Calculated properties

AlSeCl$_7$ (P1), at p = 4 GPa by HSE06+D3(BJ) → calculated VBM–CBM gap 4.07 eV
Zr$_3$Pt$_4$As$_4$ (I$\bar{4}$2m) by HISS → calculated VBM–CBM gap 1.30 eV
NaZnSO$_4$F (C2/c) by evGW@r2SCAN → calculated VBM–CBM gap 8.81 eV
MgCN$_2$ (R$\bar{3}$m), -1% (0001) biaxial strain by GW (G₀W₀@PBEsol) → calculated VBM–CBM gap 6.14 eV
NiPt$_5$Fe$_2$ (I4/mmm), -3.6% (001) biaxial strain by HSE06 → calculated VBM–CBM gap 0.00 eV
Ba2BeN2 (I4/mmm), -1.5% uniaxial strain along [100] by evGW0@r2SCAN → calculated VBM–CBM gap 1.54 eV
HfMoCu (P4/nmm) by HSE12 → calculated VBM–CBM gap 0.00 eV
KInO$_2$ (P$\bar{3}$m1) by HSE06 → calculated VBM–CBM gap 3.75 eV
CaMn$_2$P$_2$ (P$\bar{3}$m1), uniaxial [0001] strain of -0.75% by r2SCAN+SOC → calculated VBM–CBM gap 0.00 eV
K$_2$PtS$_2$ (Immm), +2% (010) biaxial strain by TASK → calculated VBM–CBM gap 1.84 eV
LiAgGa$_2$S$_4$ (I$\bar{4}$2m) by HSE06 → calculated VBM–CBM gap 2.57 eV
B$_7$P$_2$As$_3$Sb$_2$ (R3m), +1.2% (11$\bar{2}$0) biaxial strain by CAM-B3LYP → calculated VBM–CBM gap 3.68 eV
ordered Sn$_{0.5}$Si$_{0.5}$PbO$_4$ (C2/m) by B3LYP → calculated VBM–CBM gap 1.48 eV
CdBe$_4$S$_2$Se$_3$ (Imm2) by SCAN+rVV10 → calculated VBM–CBM gap 2.61 eV
SrIrZn (Imma) by optB86b-vdW → calculated VBM–CBM gap 0.00 eV
Au2SnSb (R-3m), -0.75% biaxial strain in the (11-20) plane by HSE06 → calculated VBM–CBM gap 0.00 eV
MnCoNiZn (F$\bar{4}$3m) by r2SCAN → calculated VBM–CBM gap 0.00 eV
Al$_5$P$_3$BiSb (R3m) by HSE06 → calculated VBM–CBM gap 0.26 eV
MnPdNi4 (F-43m) by HSE06 → calculated VBM–CBM gap 0.00 eV
Ge$_2$SnS$_2$Te (P3m1) by PBEsol (remark: doubtful: it relaxed to a cell whose proportions differ from the given one's by over 8%) → calculated VBM–CBM gap 0.21 eV
VF$_5$ (Cc), at p = 2 GPa by DD-r2SCANH → calculated VBM–CBM gap 7.97 eV
ordered Mg$_{0.5}$Zn$_{0.5}$O (C2/m), at p = 10 GPa by AM05 → calculated VBM–CBM gap 2.46 eV [experimental value: Mg0.5Zn0.5O (alloy): band gap 4.5 eV (film, metastable solid solution)]
ordered In$_{0.5}$Al$_{0.5}$P$_{0.125}$As$_{0.875}$ (R3m) by HSE06 → calculated VBM–CBM gap 1.31 eV
ordered LiBeP$_{0.5}$As$_{0.5}$ (P4mm) by HSE06 → calculated VBM–CBM gap 1.68 eV
chalcopyrite MgSiP$_2$ (I$\bar{4}$2d), uniaxial strain ∥ [001]: -2.25%, transverse dimensions constant by r2SCAN → calculated VBM–CBM gap 1.48 eV [experimental value: unstrained MgSiP2 (chalcopyrite, I-42d): band gap 2.03 eV]
Sb$_2$O$_2$Te (I4/mmm) by LDA (VWN) → calculated VBM–CBM gap 0.00 eV
ordered Ga$_{0.8}$Al$_{0.2}$N (I$\bar{4}$m2), at p = 2 GPa by HSE06 → calculated VBM–CBM gap 3.49 eV [experimental value: Ga0.8Al0.2N (alloy, P63mc): optical gap 3.88 eV (film, n-type, on sapphire, from transmission cut-off near 320 nm, nominal composition, optical transmission)]
Ba$_6$ZrO$_8$ (Fm$\bar{3}$m) by HSE06 → calculated VBM–CBM gap 4.00 eV
Cu2ZnSiS2Se2 (Fmm2), -3% biaxial strain in the (001) plane, other dimensions held by HSE06 → calculated VBM–CBM gap 2.27 eV
TaCu$_2$ (I4/mmm) by optB88-vdW → calculated VBM–CBM gap 0.00 eV
CaBiBO$_4$ (C2/m) by r2SCAN → calculated VBM–CBM gap 4.07 eV
Sn$_5$C (P$\bar{6}$m2) by r2SCAN → calculated VBM–CBM gap 0.00 eV